Q: What does r2SCAN meta-GGA give for La3As2Te (P-3m1)?
A: The phonon-limited resistivity at 300 K is 25.0 μΩ cm.

Task: estimate the r2SCAN+SOC result for BaLaAuTe2Se (Cmcm) (remark: The undoped crystal's own electrons and holes change the coefficient by 10 μV/K or more up to 10¹⁸ per cm³ at 900 K, and the second set's often at heavier doping and lower temperature too. Those values hang on the gap, and on giving electrons and holes the same relaxation time. r2SCAN usually makes a gap too narrow. HSE06 gives these bands a gap of 1.31 eV).
Answer: undoped Seebeck coefficient with scattering by density of states (600 K) 283 μV/K and undoped Seebeck coefficient with scattering by density of states (900 K) 103 μV/K